r2SCAN+rVV10 on rescaled PBEsol geometries predicts that atomic chlorine adsorbed on the (110) surface of ruthenium monoaluminide (Pm3̄m, cubic) (unreconstructed vicinal (5 4 1̄) surface, step along [11̄1], 10.9 Å terraces, one Cl per 10.3 Å of step, Cl at mid-terrace bonded to 2 terrace Ru and 1 terrace Al) (remark: not checked against measurements; run without spin, though a magnetic state may lie lower) has an E − E(most stable terrace site) of 0.09 eV.